hafnium oxysulfide (P3m1) by r2SCAN+rVV10 → volume 16.9 Å³/atom
TlCd₂Mg (I4/mmm) by r²SCAN → volume 23.1 Å³/atom